Simulation summary

[r²SCAN+U] LiFePO5 in C2/m: calculated energy gap = 2.0 eV
[HSEsol] RaBaTe2 in P4/mmm: calculated energy gap = 1.5 eV
[HSE06] BaNiC2 in P4/nmm: calculated energy gap = 0.9 eV
[HSEsol] NbS4 in P-1: calculated energy gap = 1.4 eV
[r²SCAN+U] Mg3V2O5 in C2/m: calculated energy gap = 2.4 eV
[r2SCAN] Ag2RuO4 in Fd-3m: calculated energy gap = 0.1 eV
[HSE06] BiSb in Pnma: calculated energy gap = 0.0 eV
[PBE] Bi3O3ClF2 in P4/nmm: calculated energy gap = 2.5 eV
[HSE06] tin(II) oxide in Cmce: calculated energy gap = 2.0 eV; vs experiment: SnO (P4/nmm): band gap = 0.7 eV (indirect, optical absorption)
[GW (G0W0@r²SCAN)] ordered In0.5Ga0.5Se in R3m: calculated energy gap = 1.5 eV
[PBE] MnFeCo2 in Fm-3m: calculated energy gap = 0.0 eV
[HSE06] orthorhombic strontium zirconium trioxide in Pnma: calculated energy gap = 5.3 eV
[DD-r²SCANH] Mg3Sc2Si3O12 in Ia-3d: calculated energy gap = 8.2 eV
[r2SCAN] CuTi3S6 in P-3m1: calculated energy gap = 0.0 eV
[HSE06] Tl3(SO4)F in Fm-3m: calculated energy gap = 3.5 eV
[HSE06] NaGaH3 in C2/m: calculated energy gap = 3.8 eV